Relaxed structures from a DFT study of these cases:
- the Mn-Cl pair (Mn on Cu's site and Cl on Cu's site) in Cu (Fm-3m); 108-site supercell
- Mn on Cu's site in Cu (Fm-3m); 108-site supercell
- Cl on Cu's site in Cu (Fm-3m); 108-site supercell

They can include metastable forms, forms that only their symmetry keeps from distorting, and reference structures, such as a clean host or a free molecule. Many lattices were held, and may come from another functional. Learned potentials proposed many of the starting structures, and made any amorphous part.

A supercell with Mn in place of Cu and Cl in place of Cu (1 Cl, 106 Cu and 1 Mn atoms, net moment 4.4 μB), relaxed in r2SCAN:
108
Lattice="0 0 10.7158 10.7158 0 0 0 10.7158 0" pbc="T T T"
Cu 3.577 0.008 0
Mn 7.122 0.022 0
Cu 0.06 0.062 0
Cu 1.809 1.808 0
Cu 5.33 1.813 0
Cu 8.953 1.827 0
Cu 0.02 3.582 0
Cu 3.567 3.577 0
Cu 7.135 3.567 0
Cu 1.809 5.335 0
Cu 5.336 5.335 0
Cu 8.93 5.344 0
Cu 0.063 7.081 0
Cu 3.562 7.124 0
Cu 7.082 7.084 0
Cu 1.8 8.93 0
Cu 5.317 8.906 0
Cl 8.856 9.004 0
Cu 1.796 0.009 1.794
Cu 5.328 0.006 1.816
Cu 0.018 1.806 1.799
Cu 3.568 1.796 1.796
Cu 7.138 1.816 1.816
Cu 1.793 3.575 1.795
Cu 5.348 3.576 1.796
Cu 8.934 3.579 1.8
Cu 0.01 5.348 1.794
Cu 7.135 5.348 1.794
Cu 3.568 5.351 1.795
Cu 1.796 7.134 1.794
Cu 5.337 7.126 1.799
Cu 8.934 7.079 1.849
Cu 0.065 8.926 1.849
Cu 3.565 8.925 1.8
Cu 8.96 0.082 1.9
Cu 7.062 8.9 1.9
Cu 0.024 0.007 3.598
Cu 3.56 0.011 3.585
Cu 7.132 0.011 3.589
Cu 1.793 1.797 3.579
Cu 5.346 1.798 3.582
Cu 8.934 1.823 3.61
Cu 0.014 3.577 3.58
Cu 3.569 3.575 3.58
Cu 7.133 3.584 3.585
Cu 8.934 5.334 3.596
Cu 1.791 5.353 3.578
Cu 5.347 5.35 3.579
Cu 0.01 7.133 3.582
Cu 3.567 7.13 3.58
Cu 7.136 7.12 3.598
Cu 1.81 8.926 3.596
Cu 5.321 8.926 3.61
Cu 8.937 8.923 3.6
Cu 1.795 0.01 5.358
Cu 5.345 0.013 5.358
Cu 8.932 0.012 5.358
Cu 0.015 1.799 5.358
Cu 3.568 1.799 5.358
Cu 7.131 1.799 5.358
Cu 1.795 3.576 5.358
Cu 5.345 3.576 5.358
Cu 8.933 3.581 5.358
Cu 3.568 5.349 5.358
Cu 7.134 5.349 5.358
Cu 0.013 5.353 5.358
Cu 1.791 7.131 5.358
Cu 5.345 7.128 5.358
Cu 8.936 7.127 5.358
Cu 0.017 8.924 5.358
Cu 3.563 8.927 5.358
Cu 7.132 8.928 5.358
Cu 0.024 0.007 7.118
Cu 3.56 0.011 7.13
Cu 7.132 0.011 7.127
Cu 1.793 1.797 7.136
Cu 5.346 1.798 7.134
Cu 8.934 1.823 7.106
Cu 0.014 3.577 7.136
Cu 3.569 3.575 7.136
Cu 7.133 3.584 7.13
Cu 8.934 5.334 7.12
Cu 1.791 5.353 7.138
Cu 5.347 5.35 7.136
Cu 0.01 7.133 7.134
Cu 3.567 7.13 7.136
Cu 7.136 7.12 7.118
Cu 1.81 8.926 7.12
Cu 5.321 8.926 7.106
Cu 8.937 8.923 7.116
Cu 8.96 0.082 8.815
Cu 7.062 8.9 8.815
Cu 1.796 0.009 8.922
Cu 5.328 0.006 8.9
Cu 0.018 1.806 8.916
Cu 3.568 1.796 8.92
Cu 7.138 1.816 8.9
Cu 1.793 3.575 8.921
Cu 5.348 3.576 8.92
Cu 8.934 3.579 8.916
Cu 0.01 5.348 8.922
Cu 7.135 5.348 8.922
Cu 3.568 5.351 8.921
Cu 1.796 7.134 8.922
Cu 5.337 7.126 8.916
Cu 8.934 7.079 8.866
Cu 0.065 8.926 8.866
Cu 3.565 8.925 8.916

A supercell with Mn in place of Cu and Cl in place of Cu (1 Cl, 106 Cu and 1 Mn atoms, net moment 4.5 μB), relaxed in r2SCAN:
108
Lattice="0 0 10.7158 10.7158 0 0 0 10.7158 0" pbc="T T T"
Cl 3.435 0 0
Mn 7.172 0 0
Cu 10.684 0 0
Cu 8.955 1.821 0
Cu 1.717 1.863 0
Cu 5.4 1.864 0
Cu 3.568 3.6 0
Cu 7.17 3.593 0
Cu 10.703 3.607 0
Cu 1.778 5.358 0
Cu 5.371 5.358 0
Cu 8.932 5.358 0
Cu 3.568 7.116 0
Cu 7.17 7.122 0
Cu 10.703 7.108 0
Cu 1.717 8.853 0
Cu 5.4 8.852 0
Cu 8.955 8.895 0
Cu 8.955 0 1.821
Cu 7.153 1.814 1.814
Cu 10.708 1.802 1.802
Cu 1.779 3.589 1.801
Cu 5.363 3.59 1.798
Cu 8.931 3.585 1.801
Cu 3.572 5.358 1.8
Cu 7.149 5.358 1.795
Cu 10.71 5.358 1.799
Cu 1.779 7.127 1.801
Cu 5.363 7.126 1.798
Cu 8.931 7.13 1.801
Cu 7.153 8.902 1.814
Cu 10.708 8.914 1.802
Cu 1.717 0 1.863
Cu 5.4 0 1.864
Cu 3.574 1.854 1.854
Cu 3.574 8.862 1.854
Cu 3.568 0 3.6
Cu 7.17 0 3.593
Cu 10.703 0 3.607
Cu 1.779 1.801 3.589
Cu 5.363 1.798 3.59
Cu 8.931 1.801 3.585
Cu 3.571 3.598 3.598
Cu 7.147 3.587 3.587
Cu 10.71 3.582 3.582
Cu 1.777 5.358 3.582
Cu 5.365 5.358 3.581
Cu 8.929 5.358 3.583
Cu 3.571 7.118 3.598
Cu 7.147 7.129 3.587
Cu 10.71 7.134 3.582
Cu 1.779 8.915 3.589
Cu 5.363 8.918 3.59
Cu 8.931 8.915 3.585
Cu 1.778 0 5.358
Cu 5.371 0 5.358
Cu 8.932 0 5.358
Cu 3.572 1.8 5.358
Cu 7.149 1.795 5.358
Cu 10.71 1.799 5.358
Cu 1.777 3.582 5.358
Cu 5.365 3.581 5.358
Cu 8.929 3.583 5.358
Cu 3.572 5.358 5.358
Cu 7.149 5.358 5.358
Cu 10.709 5.358 5.358
Cu 1.777 7.134 5.358
Cu 5.365 7.135 5.358
Cu 8.929 7.132 5.358
Cu 3.572 8.916 5.358
Cu 7.149 8.921 5.358
Cu 10.71 8.916 5.358
Cu 3.568 0 7.116
Cu 7.17 0 7.122
Cu 10.703 0 7.108
Cu 1.779 1.801 7.127
Cu 5.363 1.798 7.126
Cu 8.931 1.801 7.13
Cu 3.571 3.598 7.118
Cu 7.147 3.587 7.129
Cu 10.71 3.582 7.134
Cu 1.777 5.358 7.134
Cu 5.365 5.358 7.135
Cu 8.929 5.358 7.132
Cu 3.571 7.118 7.118
Cu 7.147 7.129 7.129
Cu 10.71 7.134 7.134
Cu 1.779 8.915 7.127
Cu 5.363 8.918 7.126
Cu 8.931 8.915 7.13
Cu 1.717 0 8.853
Cu 5.4 0 8.852
Cu 8.955 0 8.895
Cu 7.153 1.814 8.902
Cu 10.708 1.802 8.914
Cu 3.574 1.854 8.862
Cu 1.779 3.589 8.915
Cu 5.363 3.59 8.918
Cu 8.931 3.585 8.915
Cu 3.572 5.358 8.916
Cu 7.149 5.358 8.921
Cu 10.71 5.358 8.916
Cu 1.779 7.127 8.915
Cu 5.363 7.126 8.918
Cu 8.931 7.13 8.915
Cu 3.574 8.862 8.862
Cu 7.153 8.902 8.902
Cu 10.708 8.914 8.914

A supercell with Mn in place of Cu and Cl in place of Cu (1 Cl, 106 Cu and 1 Mn atoms, net moment 4.3 μB), relaxed in r2SCAN:
108
Lattice="0 0 10.7158 10.7158 0 0 0 10.7158 0" pbc="T T T"
Cu 1.811 1.786 0.025
Cu 5.315 1.808 0.024
Cu 8.949 1.805 0.017
Cu 0.017 3.589 0.013
Cu 3.564 3.591 0.006
Cu 7.135 3.58 0.013
Cu 1.792 5.364 0.006
Cu 5.352 5.366 0.005
Cu 8.93 5.383 0.025
Cu 0.019 7.136 0.006
Cu 3.563 7.135 0.007
Cu 7.135 7.148 0.006
Cu 1.794 8.924 0.005
Cu 5.331 8.903 0.005
Cu 8.952 8.887 0.024
Cu 0.008 10.707 0.013
Cu 3.576 10.707 0.006
Mn 7.135 10.706 0.011
Cu 0.017 1.789 1.79
Cu 3.566 1.791 1.792
Cu 7.132 1.809 1.809
Cu 1.793 3.584 1.787
Cu 5.347 3.589 1.79
Cu 8.933 3.588 1.79
Cu 0.012 5.365 1.787
Cu 3.569 5.366 1.788
Cu 7.134 5.366 1.785
Cu 1.794 7.141 1.788
Cu 5.345 7.138 1.79
Cu 8.935 7.138 1.792
Cu 0.017 8.919 1.79
Cu 3.566 8.917 1.79
Cu 7.134 8.9 1.807
Cu 1.794 10.706 1.785
Cu 5.328 10.706 1.807
Cu 8.953 10.704 1.809
Cu 1.808 1.789 3.552
Cu 5.328 1.791 3.555
Cu 8.934 1.79 3.552
Cu 0.012 3.584 3.56
Cu 3.569 3.584 3.568
Cu 7.134 3.591 3.569
Cu 1.792 5.364 3.568
Cu 5.349 5.364 3.568
Cu 8.933 5.38 3.552
Cu 0.012 7.141 3.568
Cu 3.569 7.141 3.567
Cu 7.134 7.134 3.575
Cu 1.792 8.921 3.568
Cu 5.346 8.918 3.572
Cu 8.934 8.9 3.555
Cu 0.019 10.706 3.569
Cu 3.562 10.706 3.575
Cu 7.134 10.706 3.554
Cu 0.069 1.789 5.291
Cu 3.567 1.788 5.348
Cu 7.076 1.784 5.29
Cu 5.342 3.583 5.349
Cu 8.933 3.641 5.291
Cu 3.57 5.364 5.349
Cu 1.792 7.142 5.349
Cu 5.349 7.14 5.349
Cu 8.932 7.139 5.348
Cu 0.012 8.914 5.349
Cu 3.568 8.921 5.349
Cu 7.134 8.918 5.35
Cu 8.928 10.648 5.29
Cu 5.346 10.706 5.35
Cu 1.797 3.583 5.35
Cu 0.011 5.369 5.35
Cu 7.134 5.369 5.351
Cu 1.797 10.706 5.351
Cu 1.805 1.789 7.143
Cu 5.332 1.79 7.138
Cl 8.939 1.796 7.091
Cu 0.064 3.636 7.147
Cu 3.569 3.586 7.143
Cu 7.079 3.643 7.139
Cu 1.808 5.38 7.142
Cu 5.332 5.381 7.142
Cu 8.932 5.377 7.143
Cu 0.014 7.141 7.143
Cu 3.569 7.141 7.141
Cu 7.133 7.134 7.135
Cu 1.809 8.904 7.142
Cu 5.33 8.902 7.137
Cu 8.934 8.904 7.138
Cu 0.071 10.651 7.139
Cu 3.562 10.705 7.135
Cu 7.081 10.653 7.151
Cu 3.566 1.791 8.937
Cu 1.798 3.583 8.937
Cu 5.34 3.589 8.935
Cu 0.011 5.37 8.937
Cu 3.569 5.365 8.936
Cu 7.136 5.371 8.939
Cu 1.794 7.141 8.936
Cu 5.347 7.139 8.934
Cu 8.935 7.138 8.937
Cu 0.017 8.912 8.935
Cu 3.567 8.919 8.934
Cu 7.137 8.897 8.916
Cu 1.799 10.708 8.939
Cu 5.325 10.709 8.916
Cu 0.069 1.79 8.993
Cu 7.081 1.814 8.969
Cu 8.934 3.64 8.993
Cu 8.958 10.653 8.969

A supercell with Mn in place of Cu and Cl in place of Cu (1 Cl, 106 Cu and 1 Mn atoms, net moment 4.5 μB), relaxed in r2SCAN:
108
Lattice="0 0 10.7158 10.7158 0 0 0 10.7158 0" pbc="T T T"
Cu 0.002 0.024 0
Cu 3.6 0.024 0
Mn 7.13 0.014 0
Cu 1.799 1.788 0
Cu 5.337 1.807 0
Cu 8.944 1.811 0
Cu 7.12 3.544 0
Cu 0.012 3.567 0
Cu 3.583 3.561 0
Cu 1.838 5.306 0
Cu 5.356 5.345 0
Cu 8.867 5.289 0
Cu 3.577 7.132 0
Cu 7.12 7.142 0
Cl 10.656 7.204 0
Cu 5.333 8.916 0
Cu 1.855 8.993 0
Cu 8.892 8.967 0
Cu 1.798 0.015 1.795
Cu 5.337 0.006 1.817
Cu 8.946 0.013 1.817
Cu 0.008 1.793 1.801
Cu 3.573 1.792 1.8
Cu 7.138 1.807 1.817
Cu 1.794 3.566 1.796
Cu 5.352 3.571 1.8
Cu 8.926 3.567 1.801
Cu 3.578 5.35 1.796
Cu 7.129 5.346 1.795
Cu 5.351 7.136 1.801
Cu 3.577 8.934 1.801
Cu 7.13 8.914 1.817
Cu 0.004 5.297 1.851
Cu 1.847 7.14 1.851
Cu 8.866 7.131 1.864
Cu 0.013 8.994 1.864
Cu 0.01 0.025 3.605
Cu 3.57 0.008 3.588
Cu 7.138 0.006 3.575
Cu 1.797 1.792 3.581
Cu 5.353 1.79 3.586
Cu 8.925 1.791 3.585
Cu 0.003 3.551 3.598
Cu 3.575 3.569 3.58
Cu 7.136 3.574 3.588
Cu 5.352 5.347 3.581
Cu 8.923 5.346 3.589
Cu 1.794 5.35 3.586
Cu 0.004 7.14 3.595
Cu 3.592 7.141 3.598
Cu 7.119 7.133 3.605
Cu 1.798 8.937 3.589
Cu 5.353 8.935 3.585
Cu 8.926 8.934 3.592
Cu 1.797 0.01 5.358
Cu 5.359 0.008 5.358
Cu 8.921 0.008 5.358
Cu 0.004 1.79 5.358
Cu 3.578 1.79 5.358
Cu 7.135 1.785 5.358
Cu 1.795 3.569 5.358
Cu 5.354 3.566 5.358
Cu 8.923 3.568 5.358
Cu 0.003 5.346 5.358
Cu 3.575 5.348 5.358
Cu 7.134 5.347 5.358
Cu 1.798 7.141 5.358
Cu 5.354 7.14 5.358
Cu 8.921 7.14 5.358
Cu 0.004 8.939 5.358
Cu 3.576 8.937 5.358
Cu 7.136 8.939 5.358
Cu 0.01 0.025 7.111
Cu 3.57 0.008 7.128
Cu 7.138 0.006 7.141
Cu 1.797 1.792 7.135
Cu 5.353 1.79 7.13
Cu 8.925 1.791 7.131
Cu 0.003 3.551 7.118
Cu 3.575 3.569 7.136
Cu 7.136 3.574 7.128
Cu 5.352 5.347 7.135
Cu 8.923 5.346 7.126
Cu 1.794 5.35 7.13
Cu 0.004 7.14 7.121
Cu 3.592 7.141 7.118
Cu 7.119 7.133 7.111
Cu 1.798 8.937 7.126
Cu 5.353 8.935 7.131
Cu 8.926 8.934 7.124
Cu 1.798 0.015 8.921
Cu 5.337 0.006 8.899
Cu 8.946 0.013 8.899
Cu 0.008 1.793 8.914
Cu 3.573 1.792 8.916
Cu 7.138 1.807 8.899
Cu 1.794 3.566 8.92
Cu 5.352 3.571 8.916
Cu 8.926 3.567 8.915
Cu 0.004 5.297 8.865
Cu 3.578 5.35 8.92
Cu 7.129 5.346 8.921
Cu 1.847 7.14 8.865
Cu 5.351 7.136 8.914
Cu 8.866 7.131 8.852
Cu 3.577 8.934 8.915
Cu 7.13 8.914 8.899
Cu 0.013 8.994 8.852
